Computed values

the MoZnF6(11-20) surface (R-3) (5.2 Å slab) was studied in DFT-r2SCAN, where its ionization potential equals 6.43 eV.
Within BLYP, a neutral vacancy on the O sublattice (next to 5 Mg and 1 Zn) in ZnMgO2 (P2/m) (32-atom simulation cell, with respect to the elemental phases) (remark: doubtful: it includes the strain energy of another functional's geometry) is found to have a formation energy of 6.26 eV.
Within rev-vdW-DF2, MnPtNi4 (P2/m) is found to have a total magnetic moment per atom of 1.01 Bohr magnetons per atom.
A neutral Ni interstitial in K3NiO2 (P41212) (24-atom cell) was studied in DFT-PBEsol (remark: doubtful), where its calculated largest gap near E_F equals 0.408 eV.
the CaHOF(010) surface (Pmn21) (11.1 Å slab) was studied in HISS, where its calculated lowest direct bandgap equals 7.527 eV.
Within DFT-r2SCAN, the Cd2SSe(001) surface (Pmmn) (7.8 Å slab) is found to have a ⟨d_NN⟩ of 2.625 angstrom, a slab thickness between the outermost nuclei of 6.117 angstrom and a minimum distance between any two atoms of 2.564 angstrom.
Within DFT-r2SCAN, Zn substituting for Ag in Hf2AgCu (P4mm) (1 in 8) is found to have a substitution energy of -0.07 eV.
Within DFT-HSE06, Zr4Pb3SrSe12 (Pm) (remark: doubtful: it includes the strain energy of another functional's geometry) is found to have a mixing energy relative to SrZrSe3 and PbZrSe3 in the Pnma structure of 12.61 meV/atom.
Pd on the Au site (6-fold site) in In2AuNi2 (P3m1) (1 out of 6) was studied in r2SCAN+SOC, where its density of states N(E) averaged over approximately E_F ± 0.4 eV equals 0.557 states/eV per atom.
Al on the Sn site in Hf3C2Sn (P63/mmc) (1 out of 6) was studied in DFT-HSE06 (remark: doubtful), where its substitution energy equals 0.04 eV.
ScYCTe (P63mc) was studied in DFT-PBEsol, where its volume equals 19.5 Å³/atom.
Ga2In2Au7 (C2/m) was studied in DFT-PBEsol, where its calculated E_gap equals 0.00 eV.